Computed values

Crystal	Space group	Method	Result
LaRhAl4Si2	P4/mmm	PBEsol	N(E) within ~0.2 eV of E$_F$ 0.309 states/eV per atom; G$_H$ 53.35 GPa; Young's modulus (Voigt–Reuss–Hill average) 137.3 GPa; C$_{11}$ 171.9 GPa; C$_{12}$ 72.64 GPa; C$_{13}$ 72.74 GPa
Zr2Ag2Mg3Sn	Fmmm	vdW-DF-cx	N(E) within ~0.2 eV of E$_F$ 0.621 states/eV per atom